DFT results

KCaBiI6 in P312, +0.8% biaxial strain in the (0001) plane | r2SCAN meta-GGA | strain energy per atom 0.431 meV/atom | ⟨σ<sub>∥</sub>⟩ (tension positive) 0.186 GPa
SrCaPt2Al in Imm2 | PET-MAD-S 1.6 (machine-learned potential) | minimum optical phonon frequency ω<sub>min</sub> at the Γ point (imaginary modes negative) 84.23 cm-1
Nb2Ag in Fmmm | HSE06 hybrid DFT | computed energy gap 0.00 eV
CsN3 in P4/mmm | SevenNet-l3i5+D3(BJ) (machine-learned potential) (remark: without LO-TO splitting) | highest-frequency Γ mode without LO–TO splitting 2201 cm-1 [experiment: CsN3 (I4/mcm): highest zone-centre phonon 2022 cm⁻¹ (azide antisymmetric stretch (nu3), infrared active)]
CrSn<sub>4</sub> in Im-3m | GGA-PBEsol | elastic tensor component C<sub>44</sub> 33.42 GPa | maximum site-projected spin moment 2.510 Bohr magnetons | Poisson's ratio from the Hill-averaged bulk and shear moduli 0.257 | polycrystalline P-wave velocity 3.861 km/s | polycrystalline transverse sound velocity 2.208 km/s | Debye temperature from elastic constants 251.9 K
BaCaZnSb<sub>2</sub> in Cmc2<sub>1</sub> | r2SCAN meta-GGA | computed smallest direct gap 0.603 eV
Zr3TiAu4Al4 in C2/m | r2SCAN meta-GGA | formation enthalpy -0.63 eV/atom
In5NP3As in Imm2 | HISS+SOC | volume per atom 23.2 Å³/atom
molybdenum trisulfide (MoS<sub>3</sub>) in Imma | r2SCAN meta-GGA | volume per atom 19.3 Å³/atom
RbLi2InBr6 in R-3 | HLE16 | ε<sub>∞</sub> (isotropic average) 2.459 | directionally averaged long-wavelength refractive index 1.568 | birefringence Δn (n<sub>e</sub> − n<sub>o</sub>) -0.115
Ca2Au2AsSb in P3m1 | HSE06 hybrid DFT | DOS near E<sub>F</sub> (about ±0.2 eV) 0.040 states/eV per atom | G<sub>VRH</sub> 29.87 GPa | modulus of elasticity (Hill average) 75.90 GPa | elastic tensor component C<sub>11</sub> 143.7 GPa | elastic tensor component C<sub>12</sub> 75.52 GPa | elastic tensor component C<sub>13</sub> 20.59 GPa
Y<sub>4</sub>InAl<sub>2</sub>N<sub>7</sub> in R3m | PET-MAD-S 1.6 (machine-learned potential) | formation enthalpy -1.40 eV/atom